{"formula": "methylated amorphous SiO2 with 2.8 × 10¹⁴ Si-CH3/cm² and 1.4 × 10¹⁴ OH/cm² (SiOCH model)", "case": "1,3-dimethylimidazol-2-ylidene adsorbed, 1.45 nm² cell", "xc": "transition-state theory on r²SCAN+rVV10", "remark": "not checked against measurements; one patch of a glass that a learned potential made; the slab may have a lower form", "Arrhenius activation energy for molecular desorption (250 °C) [eV]": 1.12, "log10 of the pre-exponential factor for molecular desorption in s⁻¹ at 250 °C": 17.2, "log10[k_des,mol (s⁻¹)] at 150 °C": 3.9, "log10[k_des,mol (s⁻¹)] at 250 °C": 6.4, "log10[k_des,mol (s⁻¹)] at 350 °C": 8.1, "log10[k_des,mol (s⁻¹)] at 450 °C": 9.4}
{"formula": "ZrSiO4 in the amorphous state", "case": "reaction Zr-O + H2O → Zr-OH + H-O of one molecule with one Zr-O bond, at one 2.12 Å bond picked as typical, with the attacked Zr bonded to 7 O, and the leaving O to 3 Zr at angles of 109° and 132° to the bond", "xc": "r²SCAN on r²SCAN+rVV10 geometries", "remark": "the same calculation in r2SCAN+rVV10 missed its lab check on reaction energies; a learned potential made the glass; other bonds change too; the search is unsure in glasses with a metal; the attacked bond doesn't fully break; includes a lasting rearrangement of the glass", "energy of reaction from the separated gas molecule and glass, negative when energetically favored [eV]": 0.36}
{"formula": "fluorinated β-Ga2O3(010), with 2.9 terminal F and 8.7 bridging F per nm²", "case": "etch step *GaF3 + HCl(g) → *GaF3-Cl + H (on 1 O) (HCl splitting its H-Cl bond), 1.37 nm² cell", "xc": "r²SCAN+rVV10", "remark": "not checked against measurements; other bonds change too; the product isn't quite the equation's; the surface is metastable, as it has a lower form", "reverse activation barrier [eV]": 1.72}
{"formula": "BN", "sg": "F-43m", "case": "vacancy of N, charge -1", "xc": "r²SCAN", "remark": "such values missed their lab check, which had only other elements", "mean initial-state B 1s binding energy shift of 4 atoms at 1.5 Å from the defect centre, relative to the pristine crystal [eV]": -1.13}